Q: What does DFT-LDA give for InB₂N₂P in Cm?
A: The orientationally averaged effective hole mass (harmonic average) is 1.025 m_0.

Task: estimate the DFT (PBE) result for Mg₃SSeTe in P3m1 (+1% uniaxial strain along [11-20]).
Answer: orientationally averaged effective hole mass (harmonic average) 0.476 m_0, ΔE vs. the undeformed cell 0.374 meV per atom and σ (uniaxial, tension positive) 0.434 GPa

Q: What does DFT (PBE) give for Na₂TaNbO₆ in Fm3̄m (remark: doubtful)?
A: The orientationally averaged effective hole mass (harmonic average) is 1.641 m_0.

Q: What does DFT (PBE) give for HfZr₃S₈ in P1 (-0.8% uniaxial strain along [100])?
A: The orientationally averaged effective hole mass (harmonic average) is 0.454 m_0, the ΔE vs. the undeformed cell is 0.371 meV per atom and the σ (uniaxial, tension positive) is -0.610 GPa.

Task: estimate the r2SCAN meta-GGA result for AlB₅N₃P₃ in Cm (-1.6% biaxial strain in the (001) plane) (remark: doubtful).
Answer: orientationally averaged effective hole mass (harmonic average) 0.401 m_0

Q: What does r2SCAN meta-GGA give for rocksalt SrSe?
A: The orientationally averaged effective hole mass (harmonic average) is 0.472 m_0.

Task: estimate the RPBE result for TiSi2O6 in C2 (-1.5% biaxial strain in the (001) plane).
Answer: orientationally averaged effective hole mass (harmonic average) 2.829 m_0, ΔE vs. the undeformed cell 1.429 meV per atom and ⟨σ_∥⟩ (tension positive) -1.012 GPa

Q: What does DFT (PBE) give for InGaSc₂N₄ in R3m (-3% biaxial strain in the (0001) plane)?
A: The orientationally averaged effective hole mass (harmonic average) is 0.565 m_0, the ΔE vs. the undeformed cell is 23.72 meV per atom and the ⟨σ_∥⟩ (tension positive) is -9.068 GPa.